Within HSE06, a C dangling bond (backed by three Si) with added SH near the interface of SiO2 on the polar faces of 4H-SiC (at a depth of 0.9 Å in 4H-SiC, measured from interface 2 between its C face (000-1) and SiO2) (remark: one site in one model) is found to have a total spin magnetization in charge state 0 of 0.00 Bohr magnetons.